Q: What does r2SCAN molecular dynamics give for one impact of a neutral 25 eV Kr atom on bare TiN(100) (incident along the normal, on a line that passes 1.08 Å from N at the top and 1.12 Å from Ti 0.2 Å below the top, slab at 0 K) (remark: not checked against measurements; one trajectory, not a mean)?
A: The number of the slab's bonds left broken is 0.00.

Task: estimate the r2SCAN molecular dynamics result for one impact of a neutral 35 eV Ar atom on NH₂- and NH-containing a-Si₃N₄ in a rearranged atomic configuration (impacting along the normal, with in-plane distances of 1.12 Å from N (4.2 Å below the surface top) and 0.41 Å from Si (5.2 Å below the surface top), at 0 K) (remark: not checked against measurements; a longer run might end differently; one trajectory, not a mean; a learned potential made the glass).
Answer: number of the slab's bonds left broken 0.00

Q: What does r2SCAN molecular dynamics give for one impact of a neutral 5 eV H atom on reconstructed F-terminated a-Al₂O₃ surface (normal incidence, aimed 0.1 Å from the highest Al atom, on a line passing 0.84 Å from an F 1.3 Å above the top and 0.10 Å from an Al at the top, slab at 0 K) (remark: not checked against measurements; one trajectory, not a mean; a learned potential made the glass)?
A: The number of the slab's bonds left broken is 0.00.